Computed values

We ran PBEsol on Mn4Fe3CoAl4 in I4mm and found that its formation energy is -0.27 eV per atom.

When PbO2(001) in C2/m (8.4 Å thick) is calculated with r²SCAN+rVV10, the electron affinity is 7.21 eV.

When MgRuNiAl in F-43m is calculated with r²SCAN+rVV10, the formation energy is -0.38 eV per atom.

We ran r2SCAN on Au10Zn2Bi in P-1 and found that its density of states within about 0.4 eV of the Fermi level is 0.320 states/eV per atom.

When CdSiAsP in I2_12_12_1 is calculated with r2SCAN, the volume is 22.5 Å³ per atom.

When a slab model of the (110) surface of Ca5Zn4Ge (about 10 Å thick, orientation given in the ordered crystal's axes, with magnesium in place of the outermost calcium) is calculated with r2SCAN, the work function is 3.72 eV.

We ran RS-DDH on Mg2AgGaS4 in I-42m and found that its median energy of the optical transitions is 8.018 eV.

We ran rev-vdW-DF2 on As substituting for Si in Hf2PdSi2 in Immm (1 in 16) and found that its density of states within about 0.4 eV of the Fermi level is 0.517 states/eV per atom.